{"compound": "SrZnBiF", "space_group": "P4/nmm, #129", "system": "Se dopant on a Bi site (SeBi), 1 of 8 replaced", "method": "r²SCAN+D3(BJ)-ATM+SOC", "remark": "doubtful", "ΔE_sub [eV]": -0.89}
{"compound": "Fe7CoB4", "space_group": "Amm2, #38", "system": "Mn dopant on a Fe site (MnFe) (site 2 of 5), 1 of 21 replaced", "method": "BEEF-vdW", "remark": "doubtful: it includes the strain energy of another functional's geometry", "ΔE_sub [eV]": 0.00}
{"compound": "Pt2Al3", "space_group": "P-3m1, #164", "system": "Co dopant on an Al site (CoAl) (6-fold site), 1 of 18 replaced", "method": "DFT-HSE06", "ΔE_sub [eV]": 1.46}
{"compound": "Ga6AlAs4Sb3", "space_group": "Cm, #8", "system": "Bi dopant on a Sb site (BiSb) (site 3 of 3), 1 of 9 replaced", "method": "DFT-r2SCAN", "ΔE_sub [eV]": 0.60}
{"compound": "Ti3TaIn2", "space_group": "P4/mmm, #123", "system": "Nb dopant on a Ta site (NbTa), 1 of 4 replaced", "method": "DFT-HSE06", "ΔE_sub [eV]": -0.09}
{"compound": "In3N2As", "space_group": "P3m1, #156", "system": "Sn dopant on an As site (SnAs) (site 2 of 2), 1 of 6 replaced", "method": "DFT (LDA)", "remark": "doubtful: it includes the strain energy of another functional's geometry", "ΔE_sub [eV]": 0.93}
{"compound": "Sn2Si2Ge3", "space_group": "Cm, #8", "system": "In dopant on a Sn site (InSn) (site 2 of 4), 1 of 12 replaced", "method": "mBEEF", "remark": "doubtful: it includes the strain energy of another functional's geometry", "ΔE_sub [eV]": 0.29}
{"compound": "La4GeBiTe2", "space_group": "P2/m, #10", "system": "Sb dopant on a Bi site (SbBi), 1 of 4 replaced", "method": "mBEEF", "remark": "doubtful: it includes the strain energy of another functional's geometry", "ΔE_sub [eV]": -0.52}
{"compound": "Ru5Rh2Al7", "space_group": "P2/m, #10", "system": "Sn dopant on an Al site (SnAl) (site 3 of 4), 1 of 14 replaced", "method": "DFT (LDA)", "remark": "doubtful: it includes the strain energy of another functional's geometry", "ΔE_sub [eV]": 1.42}
{"compound": "stannite CZGS", "space_group": "I-42m, #121", "system": "Pt dopant on a Zn site (PtZn), 1 of 4 replaced", "method": "r²SCAN+rVV10+SOC", "remark": "doubtful: it includes the strain energy of another functional's geometry", "ΔE_sub [eV]": 2.47}
{"compound": "tricopper silicide", "space_group": "C2/m, #12", "system": "Bi dopant on a Si site (BiSi), 1 of 8 replaced", "method": "r²SCAN+D3(BJ)", "ΔE_sub [eV]": 2.09}
{"compound": "Ag3SO4F", "space_group": "P-43m", "system": "Na substituting for Ag, 1 in 12", "method": "DFT-r2SCAN", "ΔE_sub [eV]": -3.47}
{"compound": "Zr3Ir4", "space_group": "R-3, #148", "system": "Mn dopant on an Ir site (MnIr) (14-fold site), 1 of 16 replaced", "method": "DFT-r2SCAN", "ΔE_sub [eV]": -0.01}
{"compound": "LaScGa6", "space_group": "P4/mmm, #123", "system": "Zn dopant on a Ga site (ZnGa) (next to 8 Ga, 2 La and 2 Sc), 1 of 24 replaced", "method": "PET-OMat-S (machine-learned potential)", "ΔE_sub [eV]": 0.26}
{"compound": "Cd3ZnS4", "space_group": "P-4m2, #115", "system": "Ga dopant on a Cd site (GaCd) (site 2 of 2), 1 of 12 replaced", "method": "DFT-r2SCAN", "ΔE_sub [eV]": 1.06}
{"compound": "Ti4CrC2N3", "space_group": "R3m, #160", "system": "S dopant on a N site (SN) (site 1 of 3), 1 of 12 replaced", "method": "r²SCAN+rVV10", "remark": "doubtful: it includes the strain energy of another functional's geometry", "ΔE_sub [eV]": 2.39}
{"compound": "Zr4NbAu3", "space_group": "P4/mmm", "system": "Pd substituting for Au (8-fold site), 1 in 12", "method": "DFT-HSE06", "ΔE_sub [eV]": -0.24}
{"compound": "LaCu4Ga", "space_group": "F-43m", "system": "Ni substituting for Cu, 1 in 16", "method": "DFT-HSE06", "remark": "doubtful: it includes the strain energy of another functional's geometry", "ΔE_sub [eV]": 0.23}
{"compound": "Ba3Cu4P4", "space_group": "P-3m1, #164", "system": "Zr dopant on a Ba site (ZrBa) (site 2 of 2), 1 of 9 replaced", "method": "SevenNet-0 (machine-learned potential)", "ΔE_sub [eV]": -0.08}
{"compound": "NbTi2SnS8", "space_group": "C2", "system": "Zr substituting for Ti (site 1 of 2), 1 in 8", "method": "DFT (LDA)", "remark": "doubtful: it includes the strain energy of another functional's geometry", "ΔE_sub [eV]": -0.55}
{"compound": "pyrochlore indium disilicate", "system": "Te dopant on an In site (TeIn), 1 of 8 replaced", "method": "DFT-r2SCAN", "remark": "doubtful", "ΔE_sub [eV]": 5.73}
{"compound": "Rb2Li2ThO4", "space_group": "C2/m, #12", "system": "S dopant on an O site (SO) (4-fold site), 1 of 16 replaced", "method": "r²SCAN+D4", "remark": "doubtful: it includes the strain energy of another functional's geometry", "ΔE_sub [eV]": 1.92}
{"compound": "Ga5Al3P6As2", "space_group": "Cm, #8", "system": "Pb dopant on an Al site (PbAl) (next to 3 As and 1 P), 1 of 6 replaced", "method": "MACE-MPA-0 (machine-learned potential)", "ΔE_sub [eV]": 1.93}
{"compound": "SrIr5Zn7", "space_group": "C2, #5", "system": "Au dopant on a Zn site (AuZn) (next to 5 Ir, 1 Sr and 4 Zn), 1 of 14 replaced", "method": "DFT-r2SCAN", "ΔE_sub [eV]": 0.55}